MS2 gives M'-yttrium orthotantalate a CBM effective mass of 1.86 mₑ.